{"formula": "trigonal Mg₃Nb₆O₁₁", "sg": "P-3m1", "xc": "r2SCAN", "C11 [GPa]": 340, "C12 [GPa]": 134, "C13 [GPa]": 123, "C33 [GPa]": 336, "C44 [GPa]": 82.1, "C14 [GPa]": 4.8}
{"formula": "monoclinic Y₄CI₅", "sg": "C2/m", "xc": "r2SCAN+rVV10", "C44 [GPa]": 20.9, "C55 [GPa]": 19.3, "C66 [GPa]": 22.5, "C15 [GPa]": -1.4, "C25 [GPa]": -3.9, "C35 [GPa]": -4.2}
{"formula": "tetragonal Ca₅Au₄Ge", "sg": "P4/mmm", "xc": "r2SCAN", "C11 [GPa]": 82.0, "C12 [GPa]": 40.7, "C13 [GPa]": 41.2, "C33 [GPa]": 80.8, "C44 [GPa]": 29.1, "C66 [GPa]": 26.3}
{"formula": "orthorhombic Bi₂SiO₅", "sg": "Cmc2₁", "xc": "r2SCAN", "C44 [GPa]": 48.3, "C55 [GPa]": 43.6, "C66 [GPa]": 62.2}
{"formula": "Ca2ZnN2", "sg": "I4/mmm", "xc": "r2SCAN", "C11 [GPa]": 163, "C12 [GPa]": 32.9, "C13 [GPa]": 44.7, "C33 [GPa]": 241, "C44 [GPa]": 29.7, "C66 [GPa]": 58.4}
{"formula": "orthorhombic Ba₃GaAlGe₂", "sg": "Imm2", "xc": "r2SCAN", "C44 [GPa]": 21.6, "C55 [GPa]": 13.8, "C66 [GPa]": 33.4}
{"formula": "triclinic C₁₀H₂₄Mn₂O₁₄", "sg": "P-1", "xc": "r2SCAN+rVV10", "C24 [GPa]": 10.6, "C25 [GPa]": -5.0, "C26 [GPa]": -5.9, "C34 [GPa]": 2.6, "C35 [GPa]": -3.3, "C36 [GPa]": -4.6}
{"formula": "monoclinic La₃Pt₂Ge₄", "sg": "C2/m", "xc": "r2SCAN", "C44 [GPa]": 45.5, "C55 [GPa]": 54.7, "C66 [GPa]": 42.3, "C15 [GPa]": -18.8, "C25 [GPa]": -15.6, "C35 [GPa]": -20.6}
{"formula": "orthorhombic Ba₃SnP₄", "sg": "Pnma", "xc": "r2SCAN+rVV10", "C11 [GPa]": 71.2, "C12 [GPa]": 27.2, "C13 [GPa]": 14.8, "C22 [GPa]": 80.7, "C23 [GPa]": 22.2, "C33 [GPa]": 73.4}
{"formula": "Fe6O5F7", "sg": "P1", "xc": "r2SCAN+U", "C11 [GPa]": 178, "C12 [GPa]": 123, "C13 [GPa]": 116, "C22 [GPa]": 210, "C23 [GPa]": 104, "C33 [GPa]": 252}
{"formula": "tetragonal La₂HfIr₄Si₃", "sg": "P-4m2", "xc": "r2SCAN", "C11 [GPa]": 252, "C12 [GPa]": 131, "C13 [GPa]": 126, "C33 [GPa]": 234, "C44 [GPa]": 67.2, "C66 [GPa]": 89.2}
{"formula": "orthorhombic Sr₂PdCuGa₄", "sg": "Amm2", "xc": "r2SCAN", "C11 [GPa]": 99.2, "C12 [GPa]": 53.9, "C13 [GPa]": 29.1, "C22 [GPa]": 122, "C23 [GPa]": 31.6, "C33 [GPa]": 80.0}